Pb2Sn2Se2STe (No. 47) by HSE (remark: doubtful: the cell and its end members may not have kept one structure) => energy of mixing from Pb2Sn2Se3Te and Pb2Sn2S3Te in the Pmmm structure 0.486 meV/atom